{"formula": "YMg2Pd4In", "sg": "R-3m", "xc": "r2SCAN", "number of 5p electrons per indium atom in filled states": 2.7, "mean energy of the filled indium 5p states measured from the Fermi level [eV]": -3.07}
{"formula": "SnGeO3", "sg": "R-3, rhombohedral", "xc": "r2SCAN+rVV10", "number of 5s electrons per tin atom in filled states": 1.6, "Sn 5s-band center vs. VBM (occupied states) [eV]": -4.67, "number of 5p electrons per tin atom in filled states": 1.2, "Sn 5p-band center vs. VBM (occupied states) [eV]": -3.64, "number of 4s electrons per germanium atom in filled states": 0.6, "Ge 4s-band center vs. VBM (occupied states) [eV]": -9.31}
{"formula": "Cs5NpS6", "sg": "C2/m", "xc": "r2SCAN+rVV10", "number of 5p electrons per cesium atom in filled states": 5.9, "Cs 5p-band center vs. VBM (occupied states) [eV]": -7.96, "number of 6d electrons per neptunium atom in filled states": 3.0, "number of 5f electrons per neptunium atom in filled states": 3.9, "Np 5f-band center vs. VBM (occupied states) [eV]": -1.11, "number of 3p electrons per sulfur atom in filled states": 4.7}
{"formula": "C12H10Cl3NO3S", "sg": "P21/m", "xc": "r2SCAN+rVV10", "number of 2p electrons per nitrogen atom in filled states": 4.0, "N 2p-band center vs. VBM (occupied states) [eV]": -7.54, "number of 3p electrons per sulfur atom in filled states": 1.5, "S 3p-band center vs. VBM (occupied states) [eV]": -6.59, "number of 3p electrons per chlorine atom in filled states": 5.1, "Cl 3p-band center vs. VBM (occupied states) [eV]": -2.98}
{"formula": "La8IrIn3", "sg": "P63mc, hexagonal", "xc": "r2SCAN", "number of 5s electrons per indium atom in filled states": 1.2, "mean energy of the filled indium 5s states measured from the Fermi level [eV]": -5.38, "number of 5p electrons per indium atom in filled states": 2.2, "mean energy of the filled indium 5p states measured from the Fermi level [eV]": -1.36}
{"formula": "LaCoAg", "sg": "C2/m, monoclinic", "xc": "r2SCAN", "number of 5d electrons per lanthanum atom in filled states": 2.4, "mean energy of the filled lanthanum 5d states measured from the Fermi level [eV]": -2.05, "number of 4f electrons per lanthanum atom in filled states": 0.2, "mean energy of the filled lanthanum 4f states measured from the Fermi level [eV]": -1.69, "number of 3d electrons per cobalt atom in filled states": 7.9, "mean energy of the filled cobalt 3d states measured from the Fermi level [eV]": -1.96}
{"formula": "La2YPt3Ge4", "sg": "P-4m2", "xc": "r2SCAN", "number of 5d electrons per platinum atom in filled states": 8.9, "mean energy of the filled platinum 5d states measured from the Fermi level [eV]": -3.74, "number of 4s electrons per germanium atom in filled states": 1.4, "mean energy of the filled germanium 4s states measured from the Fermi level [eV]": -8.74, "number of 4p electrons per germanium atom in filled states": 2.8, "mean energy of the filled germanium 4p states measured from the Fermi level [eV]": -3.07}
{"formula": "BaHo2NiO5", "sg": "Immm, orthorhombic", "xc": "r2SCAN+U", "number of 5p electrons per barium atom in filled states": 5.9, "Ba 5p-band center vs. VBM (occupied states) [eV]": -11.86, "number of 5d electrons per holmium atom in filled states": 1.3, "Ho 5d-band center vs. VBM (occupied states) [eV]": -3.17, "number of 3d electrons per nickel atom in filled states": 8.2, "Ni 3d-band center vs. VBM (occupied states) [eV]": -2.95}
{"formula": "RuPd3As2", "sg": "Ibam", "xc": "r2SCAN", "number of 4p electrons per arsenic atom in filled states": 3.4, "mean energy of the filled arsenic 4p states measured from the Fermi level [eV]": -4.85}
{"formula": "Na3Cr(BO3)(PO4)", "sg": "P21/m, monoclinic", "xc": "r2SCAN+U", "number of 2p electrons per oxygen atom in filled states": 5.1, "O 2p-band center vs. VBM (occupied states) [eV]": -3.11}
{"formula": "Sc2V4Ga3C3", "sg": "C2/c", "xc": "r2SCAN", "number of 3d electrons per scandium atom in filled states": 1.9, "mean energy of the filled scandium 3d states measured from the Fermi level [eV]": -2.56, "number of 3d electrons per vanadium atom in filled states": 3.8, "mean energy of the filled vanadium 3d states measured from the Fermi level [eV]": -2.59, "number of 4s electrons per gallium atom in filled states": 1.1, "mean energy of the filled gallium 4s states measured from the Fermi level [eV]": -7.10}
{"formula": "PbNi3(P2O7)2", "sg": "P21/c, monoclinic", "xc": "r2SCAN+U", "number of 3p electrons per phosphorus atom in filled states": 1.1, "P 3p-band center vs. VBM (occupied states) [eV]": -5.67, "number of 2p electrons per oxygen atom in filled states": 5.1, "O 2p-band center vs. VBM (occupied states) [eV]": -3.31}
{"formula": "Cu3(SeO3)2Cl2", "sg": "C2/m, monoclinic", "xc": "r2SCAN+U+rVV10", "number of 3d electrons per copper atom in filled states": 9.2, "Cu 3d-band center vs. VBM (occupied states) [eV]": -3.30, "number of 4p electrons per selenium atom in filled states": 2.1, "Se 4p-band center vs. VBM (occupied states) [eV]": -5.13, "number of 3p electrons per chlorine atom in filled states": 5.6, "Cl 3p-band center vs. VBM (occupied states) [eV]": -1.33}
{"formula": "Sm3CuGeS7", "sg": "P63", "xc": "r2SCAN", "number of 5d electrons per samarium atom in filled states": 1.8, "number of 3d electrons per copper atom in filled states": 9.7, "Cu 3d-band center vs. VBM (occupied states) [eV]": -1.71, "number of 4s electrons per germanium atom in filled states": 1.2, "Ge 4s-band center vs. VBM (occupied states) [eV]": -10.37, "number of 4p electrons per germanium atom in filled states": 2.2}
{"formula": "Sr2CrO3Br", "sg": "P4/nmm", "xc": "r2SCAN+U+rVV10", "number of 3d electrons per chromium atom in filled states": 4.1, "Cr 3d-band center vs. VBM (occupied states) [eV]": -2.40, "number of 2p electrons per oxygen atom in filled states": 5.2, "O 2p-band center vs. VBM (occupied states) [eV]": -2.98, "number of 4p electrons per bromine atom in filled states": 5.7, "Br 4p-band center vs. VBM (occupied states) [eV]": -3.37}
{"formula": "Pd5SnBi", "sg": "P4/mmm, tetragonal", "xc": "r2SCAN", "number of 6s electrons per bismuth atom in filled states": 1.7, "mean energy of the filled bismuth 6s states measured from the Fermi level [eV]": -11.70, "number of 6p electrons per bismuth atom in filled states": 3.2, "mean energy of the filled bismuth 6p states measured from the Fermi level [eV]": -3.77}